Simulation summary

When Mo3SnS6Se2 (P3m1) is calculated with DFT-LDA (remark: doubtful: it includes the strain energy of another functional's geometry), the formation energy is -0.71 eV/atom.

When Hf1 In1 Pd6 (P4/mmm) is calculated with GGA-PBEsol, the formation energy is -0.71 eV/atom.

When PtSn2S5Se (P3m1) is calculated with BEEF-vdW (remark: doubtful: it relaxed to a cell whose proportions differ from the given one's by over 8%), the average electron effective mass is 0.60 m0.

We ran GGA-PBEsol on Cs1 Hg1 S2 Tl1 (P2/c) and found that its formation energy is -0.56 eV/atom.

When Mg2 Nb1 Pd3 (P4/mmm) is calculated with N12 (remark: without LO-TO splitting), the highest-frequency Γ mode without LO–TO splitting is 303 cm^-1.

We ran r²SCAN on ordered In0.6Al0.4P (I-4m2) and found that its hole effective mass mh* harmonically averaged over directions is 0.273 m0, its shear modulus (VRH average) is 40.55 GPa, its isotropic Young's modulus in the Voigt–Reuss–Hill (VRH) scheme is 103.6 GPa, its C11 is 140.3 GPa and its C12 is 32.65 GPa.

When Al1 Rb1 Si1 (P-6m2) is calculated with PET-OMAD-S (machine-learned potential), the bulk modulus B0 is 31 GPa.

When Pb4CdSe5 (R-3m) is calculated with GGA-PBEsol, the formation energy is -0.52 eV/atom.

When Lu3As2Bi (P-3m1) is calculated with HSE, the average volume per atom is 25.2 Å³/atom.

When CdZnSSe (P3m1) is calculated with PET-MAD-S 1.6 (machine-learned potential), the average volume per atom is 24.0 Å³/atom.

When chalcopyrite silver indium telluride is calculated with HSE, the computed minimum direct band gap is 0.983 eV. Experiment gives AgInTe2 (I-42d) a smallest direct gap of 1.12 eV (300 K, absorption).

When silver aluminium sulfide (Pna2_1) (at 6 GPa) is calculated with r²SCAN (remark: without LO-TO splitting), the highest-frequency Γ mode without LO–TO splitting is 502 cm^-1.

We ran GGA-PBEsol on Li1 S2 Y1 (I4_1/amd) and found that its lowest q = 0 optical phonon frequency ν_opt (minus sign if imaginary) is 105.5 cm^-1.

We ran GGA-PBEsol on Ga3GeCN3 (Pm) (remark: without LO-TO splitting) and found that its highest-frequency Γ mode without LO–TO splitting is 736 cm^-1.

We ran r²SCAN on In1 O1 Sr3 (Pm-3m) and found that its formation energy is -1.47 eV/atom.

When TiTaAgAl5 (P4/mmm) is calculated with r²SCAN, the formation energy is -0.19 eV/atom.

We ran GGA-PBEsol on O6 Sb1 Te1 Tl1 (P312) (remark: without LO-TO splitting) and found that its highest-frequency Γ mode without LO–TO splitting is 652 cm^-1.

We ran MN15 on MgHg3S2Te2 (Pm) (+1.6% biaxial strain in the (001) plane, other dimensions held) and found that its computed minimum direct band gap is 1.447 eV.

We ran PET-MAD-S 1.6 (machine-learned potential) on Be1 S3 Te1 Zn3 (R3m) and found that its formation energy is -0.88 eV/atom.

When stannite-type Cu2CdSiTe4 (+0.5% biaxial strain in the (001) plane) is calculated with HSE (remark: without LO-TO splitting), the highest-frequency Γ mode without LO–TO splitting is 365 cm^-1.

When CuCdZn5Se7 (R3m) is calculated with GGA-PBEsol, the average volume per atom is 22.7 Å³/atom.

We ran HSE on Si4SeS5O2 (P1) (remark: doubtful: it includes the strain energy of another functional's geometry) and found that its enthalpy of mixing ΔH_mix from the C2 end members Si2S3O and Si2Se3O is 2.604 meV/atom.

We ran optB88-vdW on V2CN (P-6m2) and found that its average volume per atom is 10.3 Å³/atom.

We ran HISS on Na1 O4 Se1 (P-1) (remark: without LO-TO splitting) and found that its highest-frequency Γ mode without LO–TO splitting is 1068 cm^-1.

When orthorhombic gallium(III) selenide is calculated with MS0, the computed band gap is 1.12 eV. When Ga2Se3 (phase not stated) is measured, the band gap is 2.0 eV.

When Hf3 Pt2 S1 Se9 (P3m1) (+1% uniaxial strain along [1-100]) is calculated with rVV10, the lowest q = 0 optical phonon frequency ν_opt (minus sign if imaginary) is 12.76 cm^-1.

When Cd2 Mg1 S3 (P-3m1) (-1% biaxial strain in the (0001) plane) is calculated with DFT-LDA, the average volume per atom is 18.3 Å³/atom.

We ran r²SCAN on O12 Sc5 W1 Y1 (P1) (+1% biaxial strain in the (001) plane) and found that its lowest q = 0 optical phonon frequency ν_opt (minus sign if imaginary) is 119.5 cm^-1, its ε∞ (isotropic average) is 4.697 and its isotropically averaged refractive index n(λ → ∞) is 2.167.

When delafossite PdCoO2 (R-3m) (+2.4% biaxial strain in the (0001) plane) is calculated with PET-MAD-S 1.6 (machine-learned potential), the average volume per atom is 10.6 Å³/atom.

We ran PBEsol+DMFT on Al3 Hf2 Rh1 (R-3m) and found that its maximum long-time d-shell magnetic moment in the paramagnetic phase is 0.036 Bohr magnetons, its max. d-shell μ_inst is 1.185 Bohr magnetons and its ratio of the quasiparticle effective mass to the band mass is 1.015.

We ran HISS on Br5 Cl1 In1 Rb1 Sn1 (P1) and found that its shear modulus (VRH average) is 4.20 GPa, its isotropic Young's modulus in the Voigt–Reuss–Hill (VRH) scheme is 10.90 GPa, its Poisson's ratio from the Hill-averaged bulk and shear moduli is 0.297, its vL (polycrystal) is 1.982 km s⁻¹, its transverse wave speed cT in a polycrystalline solid is 1.064 km s⁻¹ and its ΘD (elastic) is 105.7 K.

When Ga2 Sr1 Y1 Zn2 (P-3m1) is calculated with r²SCAN, the average volume per atom is 22.3 Å³/atom.